{"compound": "AlB₂N₂P", "space_group": "I4̄m2", "system": "biaxially strained by +1.2% in the (001) plane", "method": "PBEsol", "strain perpendicular to the (001) plane [%]": -0.830}
{"compound": "sodium zinc arsenide (NaZnAs)", "space_group": "P4/nmm", "system": "biaxially strained by -1.5% in the (001) plane", "method": "PBEsol", "strain perpendicular to the (001) plane [%]": 0.951}
{"compound": "Hf₂Pd intermetallic", "space_group": "I4/mmm", "system": "biaxially strained by +1% in the (001) plane", "method": "PBEsol", "strain perpendicular to the (001) plane [%]": -1.294}
{"compound": "gallium aluminum nitride (Ga₂AlN₃)", "space_group": "I4̄m2", "system": "biaxially strained by -1% in the (001) plane", "method": "PBEsol", "strain perpendicular to the (001) plane [%]": 1.118}
{"compound": "gallium aluminum nitride (GaAlN₂)", "space_group": "P4/mmm", "system": "biaxially strained by -1.2% in the (001) plane", "method": "PBEsol", "strain perpendicular to the (001) plane [%]": 1.064}
{"compound": "barium copper sulfide (BaCu₂S₂)", "space_group": "I4/mmm", "system": "biaxially strained by -1.5% in the (001) plane", "method": "PBEsol", "remark": "doubtful", "strain perpendicular to the (001) plane [%]": 1.307}
{"compound": "cassiterite (SnO₂)", "system": "biaxially strained by -0.8% in the (001) plane", "method": "PBEsol", "strain perpendicular to the (001) plane [%]": 0.590}
{"compound": "scandium aluminum nitride (ScAlN₂)", "space_group": "P4/nmm", "system": "biaxially strained by +1.6% in the (001) plane", "method": "r²SCAN", "strain perpendicular to the (001) plane [%]": -1.001}
{"compound": "titanium antimonide (TiSb₂)", "space_group": "I4/mcm", "system": "biaxially strained by +1% in the (001) plane", "method": "PBEsol", "strain perpendicular to the (001) plane [%]": -0.821}
{"compound": "NiSi₃P₄", "space_group": "I4̄2m", "system": "biaxially strained by -1.5% in the (001) plane", "method": "PBEsol", "strain perpendicular to the (001) plane [%]": 1.443}
{"compound": "scandium indium nitride (ScInN₂)", "space_group": "P4/mmm", "system": "biaxially strained by -2% in the (001) plane", "method": "PBEsol", "strain perpendicular to the (001) plane [%]": 1.721}
{"compound": "CuAu-ordered Ga₂PAs", "system": "biaxially strained by -2% in the (001) plane", "method": "PBEsol", "strain perpendicular to the (001) plane [%]": 1.735}
{"compound": "Sn₂GeSi", "space_group": "P4̄m2", "system": "biaxially strained by +2.4% in the (001) plane", "method": "r²SCAN", "strain perpendicular to the (001) plane [%]": -1.977}
{"compound": "gallium aluminum phosphide (GaAlP₂)", "space_group": "P4̄m2", "system": "biaxially strained by +2% in the (001) plane", "method": "PBEsol", "remark": "doubtful", "strain perpendicular to the (001) plane [%]": -1.984}
{"compound": "Li2CN2", "space_group": "I4/mmm", "system": "+3% biaxial strain in the (001) plane", "method": "PBEsol", "strain perpendicular to the (001) plane [%]": -1.946}
{"compound": "PbFCl-type LaSF", "system": "biaxially strained by +1.5% in the (001) plane", "method": "PBEsol", "strain perpendicular to the (001) plane [%]": -1.568}
{"compound": "D022 VAl₃", "space_group": "I4/mmm", "system": "biaxially strained by +3% in the (001) plane", "method": "r²SCAN", "strain perpendicular to the (001) plane [%]": -1.141}
{"compound": "Si₂GeSn", "space_group": "P4̄m2", "system": "biaxially strained by +1% in the (001) plane", "method": "PBEsol", "strain perpendicular to the (001) plane [%]": -0.826}
{"compound": "potassium platinum bromide (K₂PtBr₄)", "space_group": "P4/mmm", "system": "biaxially strained by +2% in the (001) plane", "method": "r²SCAN", "strain perpendicular to the (001) plane [%]": -1.169}
{"compound": "Zn₂STe", "space_group": "P4̄m2", "system": "biaxially strained by -1.5% in the (001) plane", "method": "PBEsol", "strain perpendicular to the (001) plane [%]": 1.754}
{"compound": "indium aluminum antimonide (InAlSb₂)", "space_group": "P4̄m2", "system": "biaxially strained by -0.75% in the (001) plane", "method": "PBEsol", "strain perpendicular to the (001) plane [%]": 0.799}
{"compound": "zinc-blende ZnS", "system": "biaxially strained by +1.5% in the (001) plane", "method": "PBEsol", "remark": "doubtful", "strain perpendicular to the (001) plane [%]": -1.868}